{"compound": "HfRuRh2B", "space_group": "P4/mmm", "method": "DFT (r2SCAN)", "quadrupole coupling size (Ru) [MHz]": 67.9, "highest NQR line (Ru) [MHz]": 20.4, "field gradient Vzz (Rh) [×10²¹ V/m²]": 3.47, "field gradient's asymmetry (Rh)": 0.78, "field gradient Vzz (B) [×10²¹ V/m²]": -0.16, "field gradient's asymmetry (B)": 0.00}
{"compound": "Ca2Ir3CuSi4", "space_group": "P-4m2, #115", "method": "DFT (r2SCAN)", "quadrupole coupling size (Cu) [MHz]": 20.4, "highest NQR line (Cu) [MHz]": 10.2}
{"compound": "C19H14N4OS", "space_group": "P-1, #2", "method": "r2SCAN+rVV10", "quadrupole coupling size (S) [MHz]": 37.8, "highest NQR line (S) [MHz]": 20.9}
{"compound": "Ba2Ag2TeSF2", "space_group": "P4mm, #99", "method": "DFT (r2SCAN)", "quadrupole coupling size (S) [MHz]": 0.389, "highest NQR line (S) [MHz]": 0.195, "field gradient Vzz (F) [×10²¹ V/m²]": -0.37, "field gradient's asymmetry (F)": 0.28}
{"compound": "Sc2MgRh2", "space_group": "Immm, #71", "method": "DFT (r2SCAN)", "quadrupole coupling size (Mg) [MHz]": 14.1, "highest NQR line (Mg) [MHz]": 4.03, "field gradient Vzz (Rh) [×10²¹ V/m²]": -12.5, "field gradient's asymmetry (Rh)": 0.61}
{"compound": "InOBr", "space_group": "Pmmn, #59", "method": "r2SCAN+rVV10", "quadrupole coupling size (O) [MHz]": 1.90, "highest NQR line (O) [MHz]": 0.552, "field gradient Vzz (Br) [×10²¹ V/m²]": -23.6, "field gradient's asymmetry (Br)": 0.02, "quadrupole coupling size (Br) [MHz]": 176, "highest NQR line (Br) [MHz]": 88.2}
{"compound": "CaMgPt2Si2", "space_group": "P-3m1, #164", "method": "DFT (r2SCAN)", "quadrupole coupling size (Mg) [MHz]": 3.86, "highest NQR line (Mg) [MHz]": 1.16, "field gradient Vzz (Si) [×10²¹ V/m²]": 5.46, "field gradient's asymmetry (Si)": 0.00}
{"compound": "tetragonal Na3SbS4", "space_group": "P-421c", "method": "DFT (r2SCAN)", "quadrupole coupling size (S) [MHz]": 32.3, "highest NQR line (S) [MHz]": 16.2}
{"compound": "Na4Ga3Ge3O12(BH4)", "space_group": "P-43n, #218", "method": "DFT (r2SCAN)", "quadrupole coupling size (Ga) [MHz]": 1.95, "highest NQR line (Ga) [MHz]": 0.974, "field gradient Vzz (Ge) [×10²¹ V/m²]": 0.36, "field gradient's asymmetry (Ge)": 0.00, "quadrupole coupling size (Ge) [MHz]": 1.71, "highest NQR line (Ge) [MHz]": 0.286}
{"compound": "BaSc2Pd9", "space_group": "R-3m, #166", "method": "DFT (r2SCAN)", "quadrupole coupling size (Sc) [MHz]": 2.66, "highest NQR line (Sc) [MHz]": 0.570}
{"compound": "MgNi7As2", "space_group": "I4/mmm", "method": "DFT (r2SCAN)", "quadrupole coupling size (As) [MHz]": 9.69, "highest NQR line (As) [MHz]": 4.84}
{"compound": "SrMgGa", "space_group": "P4/nmm, #129", "method": "DFT (r2SCAN)", "quadrupole coupling size (Mg) [MHz]": 1.23, "highest NQR line (Mg) [MHz]": 0.368, "field gradient Vzz (Ga) [×10²¹ V/m²]": 1.30, "field gradient's asymmetry (Ga)": 0.00, "quadrupole coupling size (Ga) [MHz]": 5.37, "highest NQR line (Ga) [MHz]": 2.68}
{"compound": "Zr3AsN", "space_group": "Cmcm", "method": "DFT (r2SCAN)", "quadrupole coupling size (N) [MHz]": 0.843, "highest NQR line (N) [MHz]": 0.802}
{"compound": "Y3RuN", "space_group": "Cmcm, #63", "method": "DFT (r2SCAN)", "quadrupole coupling size (N) [MHz]": 0.515, "highest NQR line (N) [MHz]": 0.492}
{"compound": "Hf2N", "space_group": "I4_1/amd, #141", "method": "DFT (r2SCAN)", "quadrupole coupling size (N) [MHz]": 0.297, "highest NQR line (N) [MHz]": 0.223}
{"compound": "LaTiPO", "space_group": "P4/nmm, #129", "method": "DFT (r2SCAN)", "quadrupole coupling size (Ti) [MHz]": 35.3, "highest NQR line (Ti) [MHz]": 7.57, "field gradient Vzz (P) [×10²¹ V/m²]": 1.02, "field gradient's asymmetry (P)": 0.00, "field gradient Vzz (O) [×10²¹ V/m²]": 0.80, "field gradient's asymmetry (O)": 0.00}
{"compound": "LiEuB3S6", "space_group": "Cc", "method": "DFT (r2SCAN)", "quadrupole coupling size (Eu) [MHz]": 123, "highest NQR line (Eu) [MHz]": 33.3}
{"compound": "BaGeTeO6", "space_group": "P-6c2, #188", "method": "DFT (r2SCAN)", "quadrupole coupling size (O) [MHz]": 6.26, "highest NQR line (O) [MHz]": 1.71}
{"compound": "CaMgAl", "space_group": "Pmmn", "method": "DFT (r2SCAN)", "quadrupole coupling size (Mg) [MHz]": 3.68, "highest NQR line (Mg) [MHz]": 1.01, "field gradient Vzz (Al) [×10²¹ V/m²]": 1.62, "field gradient's asymmetry (Al)": 0.59, "quadrupole coupling size (Al) [MHz]": 5.74, "highest NQR line (Al) [MHz]": 1.63}
{"compound": "La3NiFeS7", "space_group": "P6_3, #173", "method": "DFT (r2SCAN)", "quadrupole coupling size (Ni) [MHz]": 5.00, "highest NQR line (Ni) [MHz]": 2.50, "field gradient Vzz (Fe) [×10²¹ V/m²]": -0.26, "field gradient's asymmetry (Fe)": 0.00}
{"compound": "La2MgZn4Ge3", "space_group": "P-4m2", "method": "DFT (r2SCAN)", "quadrupole coupling size (Mg) [MHz]": 11.6, "highest NQR line (Mg) [MHz]": 3.48}
{"compound": "NaLiThBr6", "space_group": "P-31c", "method": "r2SCAN+rVV10", "quadrupole coupling size (Li) [MHz]": 0.011, "highest NQR line (Li) [MHz]": 0.005, "field gradient Vzz (Th) [×10²¹ V/m²]": 4.04, "field gradient's asymmetry (Th)": 0.00, "quadrupole coupling size (Th) [MHz]": 304, "highest NQR line (Th) [MHz]": 91.1}
{"compound": "Sc2CrMn3", "space_group": "C2", "method": "DFT (r2SCAN)", "quadrupole coupling size (Cr) [MHz]": 7.52, "highest NQR line (Cr) [MHz]": 3.77}
{"compound": "Co2Ni5Cu2", "space_group": "C2/m, #12", "method": "DFT (r2SCAN)", "quadrupole coupling size (Cu) [MHz]": 2.24, "highest NQR line (Cu) [MHz]": 1.26}